According to BEEF-vdW on rev-vdW-DF2 geometries, an ordered monolayer of the phosphonic acid C11H25O3P (R-PO(OH)2 → RPO3H* + ½ H2, R = undecyl) on (0001) face of bare cobalt (molecules packed at 3.17 per nm², 1 to a cell) (remark: this kind of calculation missed its lab check; such changes were mostly too negative) has a change in work function on coating of -0.87 eV. At the r²SCAN+rVV10 on rev-vdW-DF2 geometries level, an ordered monolayer of the phosphonic acid C12H24F3O3P (R-PO(OH)2 → RPO3H* + H*, R = 12,12,12-trifluorododecyl, H* on a surface anion) on pristine α-Al2O3(0001) (molecules packed at 3.41 per nm², 2 to a cell) (remark: this kind of calculation missed its lab check; such changes were mostly too negative; protons moved, so the layer isn't quite the equation's product; includes a rearrangement of the surface) shows a change in work function on coating (the step in the vacuum level, with no band bending) of 0.27 eV. According to BEEF-vdW on rev-vdW-DF2 geometries, an ordered monolayer of the phosphonic acid C8H19O3P (R-PO(OH)2 → RPO3H* + H*, R = octyl, H* on a surface anion) on bare (-111)-oriented monoclinic HfO2 surface (molecules packed at 2.29 per nm², 1 to a cell) (remark: this kind of calculation missed its lab check; such changes were mostly too negative; protons moved, so the layer isn't quite the equation's product) has a change in work function on coating (the step in the vacuum level, with no band bending) of -1.18 eV. According to rev-vdW-DF2, an ordered monolayer of the carboxylic acid C9H18O2 (R-COOH → RCOO* + ½ H2, R = octyl) on (110) face of bare tungsten (molecules packed at 4.72 per nm², 1 to a cell) (remark: this kind of calculation missed its lab check; such changes were mostly too negative) has a change in work function on coating of -2.27 eV. At the optB88-vdW on rev-vdW-DF2 geometries level, an ordered monolayer of the phosphonic acid C18H39O3P (R-PO(OH)2 → RPO3H* + H*, R = octadecyl, H* on a surface anion) on clean (101) facet of anatase-phase TiO2 (molecules packed at 5.17 per nm², 2 to a cell) (remark: this kind of calculation missed its lab check; such changes were mostly too negative; protons moved, so the layer isn't quite the equation's product) shows a change in work function on coating (the step in the vacuum level, with no band bending) of -1.45 eV. According to r²SCAN+rVV10 on rev-vdW-DF2 geometries, an ordered monolayer of the thiol C6H6S (R-SH → RS* + ½ H2, R = phenyl) on (110) face of bare molybdenum (molecules packed at 4.77 per nm², 2 to a cell) (remark: this kind of calculation missed its lab check; such changes were mostly too negative) has a change in work function on coating of -1.80 eV. At the rev-vdW-DF2 level, an ordered monolayer of the amine C4H11N (R-NH2 → RNH2*, R = butyl) on (0001) face of bare ruthenium (molecules packed at 5.29 per nm², 1 to a cell) (remark: this kind of calculation missed its lab check; such changes were mostly too negative) shows a change in work function on coating of -3.18 eV. According to r²SCAN+rVV10 on rev-vdW-DF2 geometries, an ordered monolayer of the phosphonic acid C8H19O3P (R-PO(OH)2 → RPO3H* + ½ H2, R = octyl) on bare Au(111) (3.43 molecules per nm², 1 per cell) (remark: this kind of calculation missed its lab check; such changes were mostly too negative; without the herringbone reconstruction) has a change in work function on coating of -0.70 eV. According to optB88-vdW on rev-vdW-DF2 geometries, an ordered monolayer of the carboxylic acid C9H18O2 (R-COOH → RCOO* + ½ H2, R = octyl) on (100) face of bare copper (molecules packed at 5.26 per nm², 2 to a cell) (remark: this kind of calculation missed its lab check; such changes were mostly too negative; noisy by about 0.05 eV) has a change in work function on coating of -0.73 eV. According to optB88-vdW on rev-vdW-DF2 geometries, an ordered monolayer of the alkyne C12H5F17 (Ge-H* + R-C≡CH → Ge-CH=CHR*, R = 1H,1H,2H,2H-perfluorodecyl) on Ge(100)-(2×1), with one H on each dimer atom (3.13 molecules per nm², 2 per cell) (remark: this kind of calculation missed its lab check; such changes were mostly too negative) has a change in work function on coating (the step in the vacuum level, with no band bending) of 0.85 eV. According to optB88-vdW on rev-vdW-DF2 geometries, an ordered monolayer of the aminosilane C22H49NSi (O-H* + R-SiMe2(NMe2) → O-SiMe2R* + HNMe2, R = octadecyl) on α-quartz SiO2(0001) with 9.7 geminal silanols per nm² (1.95 molecules per nm², 2 per cell) (remark: this kind of calculation missed its lab check; such changes were mostly too negative) has a change in work function on coating (the step in the vacuum level, with no band bending) of -0.90 eV. According to r²SCAN+rVV10 on rev-vdW-DF2 geometries, an ordered monolayer of the alcohol C10H5F17O (R-OH → RO* + H*, R = 1H,1H,2H,2H-perfluorodecyl, H* on a surface anion) on bare monoclinic WO3(001) (1.84 molecules per nm², 1 per cell) (remark: this kind of calculation missed its lab check; such changes were mostly too negative; protons moved, so the layer isn't quite the equation's product) has a change in work function on coating (the step in the vacuum level, with no band bending) of -0.42 eV. According to r²SCAN+rVV10 on rev-vdW-DF2 geometries, an ordered monolayer of the phosphonic acid C10H6F17O3P (R-PO(OH)2 → RPO3* + H2, R = 1H,1H,2H,2H-perfluorodecyl) on unmodified TiN (100) surface (molecules packed at 3.2 per nm², 2 to a cell) (remark: this kind of calculation missed its lab check; such changes were mostly too negative) has a change in work function on coating of 2.97 eV. According to optB88-vdW on rev-vdW-DF2 geometries, an ordered monolayer of the silanetriol C8H20O3Si (O-H* + R-Si(OH)3 → O-Si(OH)2R* + H2O, R = octyl) on β-Si3N4(0001) with 6.0 OH and 6.0 NH per nm² (2 molecules per nm², 1 per cell) (remark: this kind of calculation missed its lab check; such changes were mostly too negative; the silanes aren't cross-linked) has a change in work function on coating (the step in the vacuum level, with no band bending) of -0.81 eV. According to BEEF-vdW on rev-vdW-DF2 geometries, an ordered monolayer of the thiol C6H6S (R-SH → RS* + H*, R = phenyl, H* on a surface anion) on unmodified Cu2O (111) surface (molecules packed at 3.23 per nm², 1 to a cell) (remark: this kind of calculation missed its lab check; such changes were mostly too negative; a non-stoichiometric surface may be more stable; includes a rearrangement of the surface) has a change in work function on coating (the step in the vacuum level, with no band bending) of -1.14 eV. According to rev-vdW-DF2, an ordered monolayer of the carboxylic acid C7H6O2 (R-COOH → RCOO* + H*, R = phenyl, H* on a surface anion) on bare monoclinic ZrO2(-111) (4.51 molecules per nm², 2 per cell) (remark: this kind of calculation missed its lab check; such changes were mostly too negative) has a change in work function on coating (the step in the vacuum level, with no band bending) of -1.84 eV. At the optB88-vdW on rev-vdW-DF2 geometries level, an ordered monolayer of the thiol C4H10S (R-SH → RS* + ½ H2, R = butyl) on (111) face of bare silver (molecules packed at 3.97 per nm², 2 to a cell) (remark: this kind of calculation missed its lab check; without the metal adatoms that real thiolates bind; such changes were mostly too negative; noisy by about 0.05 eV) shows a change in work function on coating of -0.54 eV.